Simulation summary

amorphous In-Zn-O with In:Zn = 5:1, O atom (neighbours In at 2.14 Å (which has 6 O), In at 2.17 Å (5 O), In at 2.20 Å (6 O), In at 2.46 Å (6 O); 3.7 Å from the defect) at an O vacancy holding one H (charge -1; as H on metal; the missing O was bonded to 3 In; nearest metals In at 1.7 Å, In at 2.0 Å, In at 2.3 Å, In at 2.9 Å and Zn at 3.4 Å) by HSE06 on r2SCAN geometries (remark: such values missed their lab check; a learned potential made the glass; the structure isn't a minimum in HSE06; it may ionize in a larger cell; metals trap two of the electrons, and in HSE06 such forms are almost never as stable as charge +1) -> ¹⁷O NMR quadrupolar coupling parameter C_Q 2.76 MHz, electric-field-gradient (EFG) asymmetry η 0.37
amorphous In-Ga-Zn oxide (In:Ga:Zn = 1:1:2), O atom (bonded to 1 Ga and 2 Zn; 3.14 Å from the defect) (the lower in coupling of 2 such) at an O vacancy (charge 0; the missing O was bonded to 1 Ga and 3 Zn; nearest metals Ga at 1.4 Å, Zn at 1.7 Å, Zn at 1.7 Å, Zn at 2.3 Å and Zn at 3.3 Å) by LAK on r2SCAN geometries (remark: such values missed their lab check; a learned potential made the glass) -> ¹⁷O NMR quadrupolar coupling parameter C_Q 4.20 MHz
a-In–Ga–Zn–O with cation ratio In:Ga:Zn = 2:1:3, O atom (bonded to 2 In and 1 Ga; 3.91 Å from the defect) at interstitial H (charge -1; as a hydroxyl; nearest metals Zn at 2.3 Å, Zn at 2.4 Å, Zn at 2.5 Å, Zn at 2.6 Å and In at 2.8 Å) by r²SCAN (remark: such values missed their lab check; a learned potential made the glass; metals trap two of the electrons, and in HSE06 such forms are almost never as stable as charge +1; includes a lasting rearrangement of the glass) -> ¹⁷O NMR quadrupolar coupling parameter C_Q 4.42 MHz, electric-field-gradient (EFG) asymmetry η 0.59
amorphous In-Zn-O with In:Zn = 2:1, O atom (bonded to 3 In and 1 Zn at 2.06 to 2.25 Å), quenched, defect-free, sample ID 8 by r²SCAN (remark: such values missed their lab check; a learned potential made the glass) -> ¹⁷O NMR quadrupolar coupling parameter C_Q 1.59 MHz, electric-field-gradient (EFG) asymmetry η 0.66
amorphous Ga-Zn-O with Ga:Zn = 1:5, O atom (bonded to 1 Ga and 3 Zn; to 1 Ga and 2 Zn without the defect; 3.15 Å from the defect) at interstitial H (charge -1; as a hydroxyl; nearest metals Zn at 2.2 Å, Zn at 2.4 Å, Zn at 2.4 Å, Zn at 2.4 Å and Zn at 2.8 Å) by LAK on r2SCAN geometries (remark: such values missed their lab check; a learned potential made the glass; it may ionize in a larger cell; metals trap two of the electrons, and in HSE06 such forms are almost never as stable as charge +1; includes a lasting rearrangement of the glass) -> ¹⁷O NMR quadrupolar coupling parameter C_Q 3.08 MHz
a-In–Ga–Zn–O with cation ratio In:Ga:Zn = 5:1:3, O atom (bonded to 3 In; 3.82 Å from the defect) at interstitial H (charge -1; as a hydroxyl; nearest metals Zn at 2.3 Å, In at 2.6 Å, Ga at 2.8 Å, In at 2.9 Å and Zn at 3.0 Å) by r²SCAN (remark: such values missed their lab check; a learned potential made the glass; it may ionize in a larger cell; metals trap two of the electrons, and in HSE06 such forms are almost never as stable as charge +1) -> ¹⁷O NMR quadrupolar coupling parameter C_Q 5.81 MHz, electric-field-gradient (EFG) asymmetry η 0.29
amorphous In-Ga-Zn oxide (In:Ga:Zn = 2:3:1), O atom (bonded to 2 In, 1 Ga and 1 Zn; to 2 In and 2 Ga without the defect; 1.62 Å from the defect) at an O vacancy (charge +2; the missing O was bonded to 1 In, 2 Ga and 1 Zn; nearest metals In at 2.0 Å, Ga at 2.0 Å, Zn at 2.2 Å, Ga at 2.4 Å and Ga at 3.4 Å) by HSE06 on r2SCAN geometries (remark: such values missed their lab check; a learned potential made the glass; includes a lasting rearrangement of the glass) -> ¹⁷O NMR quadrupolar coupling parameter C_Q 4.51 MHz
a-In–Ga–Zn–O with cation ratio In:Ga:Zn = 10:1:1, O atom (bonded to 4 In at 2.17 to 2.23 Å), quenched, defect-free, sample ID 7 by r²SCAN (remark: such values missed their lab check; a learned potential made the glass) -> ¹⁷O NMR quadrupolar coupling parameter C_Q 2.45 MHz, electric-field-gradient (EFG) asymmetry η 0.72
amorphous Ga-Zn-O with Ga:Zn = 1:2, O atom (bonded to 1 Ga and 2 Zn; 3.74 Å from the defect) at an O vacancy (charge +2; the missing O was bonded to 1 Ga and 3 Zn; nearest metals Zn at 2.3 Å, Zn at 2.4 Å, Zn at 2.7 Å, Ga at 3.0 Å and Ga at 3.5 Å) by r²SCAN (remark: such values missed their lab check; a learned potential made the glass) -> ¹⁷O NMR quadrupolar coupling parameter C_Q -5.43 MHz, electric-field-gradient (EFG) asymmetry η 0.65
amorphous In-Ga oxide (In:Ga = 1:1), O atom (bonded to 1 In and 2 Ga; 3.78 Å from the defect) at interstitial H (charge +1; as a hydroxyl; nearest metals In at 2.5 Å, Ga at 2.5 Å, Ga at 2.7 Å, Ga at 3.1 Å and Ga at 3.1 Å) by HSE06 on r2SCAN geometries (remark: such values missed their lab check; a learned potential made the glass; includes a lasting rearrangement of the glass) -> ¹⁷O NMR quadrupolar coupling parameter C_Q 5.41 MHz
amorphous In-Ga-Zn oxide (In:Ga:Zn = 1:4:1), O atom (bonded to 3 Ga; 3.88 Å from the defect) at an O vacancy holding two H (charge +2; as one H on metal and a hydroxyl; the missing O was bonded to 2 Ga and 1 Zn; nearest metals Ga at 1.8 Å, Ga at 1.9 Å, Zn at 2.6 Å, Ga at 2.9 Å and Ga at 3.7 Å) by HSE06 on r2SCAN geometries (remark: such values missed their lab check; a learned potential made the glass) -> ¹⁷O NMR quadrupolar coupling parameter C_Q 6.19 MHz
a-In–Ga–Zn–O with cation ratio In:Ga:Zn = 2:1:2, O atom (bonded to 1 In, 1 Ga and 1 Zn at 1.84 to 2.17 Å), quenched, defect-free, sample ID 6 by r²SCAN (remark: such values missed their lab check; a learned potential made the glass) -> ¹⁷O NMR quadrupolar coupling parameter C_Q 4.74 MHz, electric-field-gradient (EFG) asymmetry η 0.39
amorphous In-Ga-O with In:Ga = 2:1, O atom (bonded to 2 In and 2 Ga; to 1 In and 2 Ga without the defect; 2.85 Å from the defect) at an O vacancy with one H 2.6 Å away (charge -1; as H on metal; the missing O was bonded to 2 In and 1 Ga; the metals nearest to the vacant site are In at 1.4 Å, In at 1.9 Å, Ga at 2.2 Å, In at 3.4 Å and In at 3.4 Å) by HSE06 on r2SCAN geometries (remark: such values missed their lab check; a learned potential made the glass; metals trap two of the electrons, and in HSE06 such forms are almost never as stable as charge +1) -> ¹⁷O NMR quadrupolar coupling parameter C_Q 2.52 MHz
amorphous In-Ga-O with In:Ga = 3:1, O atom (neighbours In at 2.05 Å (which has 5 O), In at 2.09 Å (5 O), In at 2.19 Å (5 O); 2.44 Å from the defect) at interstitial H (charge -1; as H on metal; nearest metals In at 1.8 Å, In at 1.9 Å, In at 2.9 Å, In at 3.2 Å and In at 3.3 Å) by r²SCAN (remark: such values missed their lab check; a learned potential made the glass; usually not the lowest form at this charge) -> ¹⁷O NMR quadrupolar coupling parameter C_Q 4.86 MHz, electric-field-gradient (EFG) asymmetry η 0.77
amorphous In-Ga-Zn oxide (In:Ga:Zn = 3:2:1), O atom (bonded to 1 In and 2 Ga at 1.86 to 2.21 Å), defect-free, quenched sample 4 by HSE06 on r2SCAN geometries (remark: such values missed their lab check; a learned potential made the glass) -> ¹⁷O NMR quadrupolar coupling parameter C_Q 5.33 MHz
a-In–Ga–Zn–O with cation ratio In:Ga:Zn = 1:3:2, O atom (bonded to 1 In and 2 Ga at 1.83 to 2.14 Å), quenched, defect-free, sample ID 8 by HSE06 on r2SCAN geometries (remark: such values missed their lab check; a learned potential made the glass) -> ¹⁷O NMR quadrupolar coupling parameter C_Q 5.69 MHz